Calculated properties

Within r²SCAN+rVV10, NbSeF2 (No. 129) is found to have a mean atomic volume of 19.7 Å3/atom.

Ti2CuSn (No. 139) was studied in r2SCAN, where its calculated density equals 6.92 g/cm³, its formation energy ΔEcp relative to the most competing phases equals 26 meV per atom, its atomization energy per atom equals 4.42 eV atom⁻¹ and its DOS at EF equals 0.29 per eV per atom.

Within r2SCAN, YBeVO4 (No. 11) is found to have an incompressibility of 175 GPa.

Na2CuSiO4 (No. 84) was studied in r²SCAN+U, where its shear modulus of elasticity equals 27 GPa and its Young modulus equals 74 GPa.

NaBaGeTaO6 (No. 216) was studied in HSE06, where its theoretical band-gap energy equals 5.25 eV.

Within r2SCAN, CaNb2S6 (No. 60) is found to have a theoretical band-gap energy of 1.17 eV.

Within r2SCAN, Mg2TiNbO5N (P1) is found to have an incompressibility of 171 GPa.

Ca2MgMn2P2O2 (No. 139) was studied in r2SCAN, where its maximum magnetic moment on an individual atom equals 3.95 μB and its saturation magnetization equals 0.74 T.